DFT results

Formula & Space group & Case & Functional & Remark & Result \\
\hline
Mg$_5$Ga$_2$ (pentamagnesium digallide) & Ibam & r2SCAN structure, axes c < a < b & r2SCAN + SOC + Boltzmann transport with a constant mean free path & the same calculation in r2SCAN missed its lab check; the mean Hall coefficient's sign depends on the scattering that is assumed & 295 K ordinary Hall coeff. (low field, B along a, − for electrons, + for holes) -0.685 ×10⁻¹⁰ m³/C; low-field Hall coefficient R$_0$ for H ∥ b at T = 295 K -0.807 ×10⁻¹⁰ m³/C; ordinary Hall coefficient R$_0$ in the low-field limit (T = 295 K, H ∥ c, negative for electrons) 0.873 ×10⁻¹⁰ m³/C; orientationally averaged weak-field ordinary Hall coefficient at 295 K -0.206 ×10⁻¹⁰ m³/C \\
Sr$_7$Au$_3$ & P6$_3$mc & r2SCAN structure & r2SCAN + Boltzmann transport with a constant mean free path & this method missed its lab check; the bands' parts of the mean Hall coefficient nearly cancel, so unequal scattering could change even its sign & 295 K ordinary Hall coeff. (low field, B along a, − for electrons, + for holes) -0.803 ×10⁻¹⁰ m³/C; ordinary Hall coefficient R$_0$ in the low-field limit (T = 295 K, H ∥ c, negative for electrons) 10.4 ×10⁻¹⁰ m³/C; orientationally averaged weak-field ordinary Hall coefficient at 295 K 2.93 ×10⁻¹⁰ m³/C \\